{"compound": "Ag3ScAl2O6", "space_group": "C2/m", "method": "WC", "remark": "doubtful: it includes the strain energy of another functional's geometry", "ΔH_mix relative to AgAlO2 (R-3m) and AgScO2 (R-3m) [meV per atom]": 24.67}